With rev-vdW-DF2, we obtain for a single Sb-for-Si substitution 2.6 Å under the mixed Si–Ti termination of Ti₅Si₃(0001) a height of Sb relative to the top atomic plane of the clean surface of -2.55 Å, an off-center displacement of Sb of 0.04 Å, a distance between Sb and the closest Ti atom of 2.68 Å, a distance between Sb and the closest Si atom of 3.05 Å, an AIM atomic charge q_Sb of -1.38 e and a Δr_max (host atoms) of 0.17 Å.